Task: estimate the DFT-r2SCAN result for Sr2Ni4GaGe3 [No. 115].
Answer: width of the hyperbolic region 0.00 eV and average interband ε₂ between 800 and 2500 nm 34

Q: What does r2SCAN+rVV10 give for Rb2PaU2S6 [No. 12]?
A: The net spin moment is 0.64 Bohr magnetons per atom.

Task: estimate the r2SCAN+rVV10 result for C12H16NiO2S8 [No. 2].
Answer: H–C nearest-neighbor distance 1.09 Å, minimum C–C interatomic distance 1.39 Å, C–O nearest-neighbor distance 1.41 Å, C–S nearest-neighbor distance 1.70 Å and Ni–S nearest-neighbor distance 2.12 Å

Task: estimate the DFT-r2SCAN result for α-tungsten carbide.
Answer: average QTAIM charge of W 1.48 e and average QTAIM charge of C -1.48 e

Q: What does DFT-r2SCAN give for Ca2BN2F [No. 62]?
A: The m*_DOS (electrons) is 1.5 m_0, the CB effective density of states at 300 K is 4.8e+19 per cm³, the energy separation to the next conduction band is 0.00 eV, the effective hole mass is 1.3 m_0, the density of states effective mass of holes is 1.3 m_0 and the effective DOS Nv (T = 300 K) is 3.9e+19 per cm³.

Q: What does DFT-r2SCAN give for Fr2KAgF6 [No. 225]?
A: The highest spin moment in any atom-centred sphere is 0.96 μ_B.

Q: What does r2SCAN+rVV10 give for CH7CuN9 [No. 15]?
A: The principal EFG component Vzz at the Cu site is -11.7 ×10²¹ V/m², the quadrupole asymmetry parameter for copper is 0.10, the magnitude of e²qQ/h at the Cu site is 62.0 MHz, the highest zero-field quadrupole resonance frequency of the Cu nuclei is 31.1 MHz, the principal EFG component Vzz at the C site is -2.12 ×10²¹ V/m² and the quadrupole asymmetry parameter for carbon is 0.74.

Q: What does DFT-HSE06 give for K3CmSb2O6 [P-3m1]?
A: The calculated band gap Eg is 3.56 eV.

Task: estimate the r2SCAN+rVV10 result for C4H8Br2CdO4Pb2 [No. 2].
Answer: calculated direct band gap with SOC 3.43 eV

Q: What does DFT-HSE06 give for Zn3In2F8 [C2/m]?
A: The calculated band gap Eg is 3.45 eV.

Q: What does DFT-r2SCAN give for HfCr4Al [No. 216]?
A: The DOS(EF) is 1.05 per eV per atom.

Task: estimate the DFT-r2SCAN result for La2Pd4InAl [No. 164].
Answer: width of the hyperbolic region 0.00 eV and average interband ε₂ between 800 and 2500 nm 26

Task: estimate the DFT-r2SCAN result for ScFeAl4 [Pmma].
Answer: plasma frequency 2.46 eV, rms Fermi velocity ⟨v_F²⟩^(1/2) 3.23 ×10⁵ m/s, product of resistivity and mean free path 28.4 ×10⁻¹⁶ Ω m², minimum plasma frequency 2.22 eV, highest plasma frequency ωp in any direction 2.80 eV and resistivity–mean free path product along the best axis 21.8 ×10⁻¹⁶ Ω m²

Task: estimate the r2SCAN+rVV10 result for Ba2PtGa [R3m].
Answer: ρλ along the worst axis 69.4 ×10⁻¹⁶ Ω m² and current spin polarization -33 %

Task: estimate the DFT-r2SCAN result for BaAuGe [No. 187].
Answer: optical reflectivity R at 450 nm 42 %, optical reflectivity R at 550 nm 59 %, optical reflectivity R at 633 nm 54 % and optical reflectivity R at 650 nm 55 %

Q: What does r2SCAN+rVV10 give for Ca3BiN [No. 194]?
A: The slope of Eg versus pressure is 45.6 meV/GPa, the calculated derivative of the band gap with respect to ln V is -1.89 eV, the calculated direct-gap volume deformation potential aV is -1.89 eV and the bulk modulus (K) is 41.5 GPa.